gas-phase ligand exchange Ti(N(CH3)2)2Cl2 + Si2H6 → TiH(N(CH3)2)2Cl + SiH3SiH2Cl; ωB97X-D3(BJ); Ti-Cl distance (reacting bond in the first reactant): 2.23 Å; Ti-Cl Mayer bond order (reacting bond in the first reactant): 1.03; Hirshfeld charge on the Ti in the first reactant: 0.45 e; Si-H distance (reacting bond in the second reactant): 1.49 Å; Si-H Mayer bond order (reacting bond in the second reactant): 0.95; Hirshfeld charge on the Si at the reaction site in the second reactant: 0.2 e
the gas-phase ligand exchange Ti(CH3)2Cp2 + AlCl3 → Ti(CH3)Cp2Cl + Al(CH3)Cl2; ωB97X-D3(BJ); Ti-Cl distance (new bond in the first product): 2.32 Å; Ti-Cl Mayer bond order (new bond in the first product): 1.06; Hirshfeld charge on the Ti in the first product: 0.32 e; Al-C distance (new bond in the second product): 1.93 Å; Al-C Mayer bond order (new bond in the second product): 1.13; Hirshfeld charge on the Al in the second product: 0.56 e